DFT results

compound	space group	functional	result
SrSmAlO4	I4mm, #107	DFT-r2SCAN	modulus of rigidity (G) 104 GPa; E 259 GPa
Gd2MgO4	Pnma	DFT-r2SCAN	minimum optical phonon frequency at q = 0 49 cm^-1
Bi2SnTe4	R-3m, #166	vdW-DF3-opt2	magnetic moment 0.00 μB/atom
Ca2InOsO6	P21/c	Boltzmann equation in the hybrid HSE06	κ_C/(κ_P + κ_C) at 300 K (phonon BTE, HSE06) 10.00 %; mean relative phonon linewidth at 300 K (BTE, HSE06) 2.30 %